Simulation summary

At the SCAN+rVV10 level, KRb2BiF6 in R3 (remark: doubtful: the cell and its end members may not have kept one structure) shows an E$_{mix}$ (ref. Rb$_{3}$BiF$_{6}$ and K$_{3}$BiF$_{6}$, both R3) of 4.706 meV per atom.

According to DFT-LDA, K$_{2}$RbBiF$_{6}$ in No. 146 (remark: doubtful: it includes the strain energy of another functional's geometry) has an E$_{mix}$ (ref. Rb$_{3}$BiF$_{6}$ and K$_{3}$BiF$_{6}$, both R3) of 1.563 meV per atom.